MgSnSi2O6 [C2/c, no. 15] by hybrid DFT (HSE06) => theoretical band gap 4.2 eV